Calculations on Pb2Cd2SnS5 (space group #107) (biaxial ε_∥ = -0.5%, (110) plane) with DFT-HSE06 yield a cell volume per atom of 24.0 Å³/atom.

Calculations on HRhS2 (space group Pmn21) with DFT (LDA) yield a cell volume per atom of 14.8 Å³/atom.

With SevenNet-l3i5+D3(BJ) (machine-learned potential), we obtain for Ti2Sn3S2Se8 (space group #156) a cell volume per atom of 23.3 Å³/atom.

Calculations on Ba2LaTaO6 (space group #148) (biaxial ε_∥ = -0.5%, (11-20) plane) with DFT-r2SCAN yield a cell volume per atom of 16.1 Å³/atom.

With DFT-r2SCAN, we obtain for Mo8Co (space group #139) a cell volume per atom of 15.3 Å³/atom.

With DFT-PBEsol, we obtain for SrNS4 (space group #2) a cell volume per atom of 20.3 Å³/atom.

With SevenNet-0 (machine-learned potential), we obtain for Rh5Co (space group #123) a cell volume per atom of 13.7 Å³/atom.

Calculations on Nb3Cr5 (space group #229) with PET-OMat-S (machine-learned potential) yield a cell volume per atom of 14.2 Å³/atom.